- ZrTaSnS6 in Cm, -1% biaxial strain in the (001) plane: r²SCAN+D3(BJ) electronic DOS in a window of about ±0.2 eV centered on the Fermi energy 0.236 states/eV per atom, E(ε) − E(0) 1.309 meV atom⁻¹, mean in-plane stress σ∥ (positive = tensile) -0.904 GPa
- tetragonal Pt8Cu in I4/mmm: DFT-PBEsol volume 15 A^3/atom
- D023 MnPd3: optB86b-vdW (remark: not the ground state; doubtful: it includes the strain energy of another functional's geometry) ΔEf -0.2 eV/atom
- orthorhombic Co5Ni in Cmmm: HSEsol electronic DOS in a window of about ±0.2 eV centered on the Fermi energy 0.398 states/eV per atom, electron spin polarization in an energy window around EF -55.56 %, maximum local spin moment 2.099 μ_B
- tetragonal CoPt2Pd2 in I4/mmm, at 15 gigapascals: EAM (force field) volume 13 A^3/atom
- hexagonal SrNiCu4 in P-6m2, in the unit cell of SrPdCu4: DFT-r2SCAN computed bandgap energy 0.0 eV
- C6H4INO2 in P-1, at 1.5 GPa: HSE06+D3 computed minimum direct band gap 3.370 eV
- triclinic KAuS2O8 in P-1: PBE0 computed minimum direct band gap 4.408 eV, median energy of optical transitions 11.36 eV
- rhombohedral KLiNb2Se6 in R3: DFT (LDA) ΔEf -0.9 eV/atom
- Mo5Ir3Ni2 in Cm, at 10 GPa: DFT-r2SCAN electronic DOS in a window of about ±0.2 eV centered on the Fermi energy 0.833 states/eV per atom
- orthorhombic Be8HfTi3 in Fmmm, in the unit cell of Be8HfZr3: DFT-PBEsol computed bandgap energy 0.0 eV
- trigonal WTiCo8Al2 in P3m1: HISS net magnetization 1.1 μ_B/atom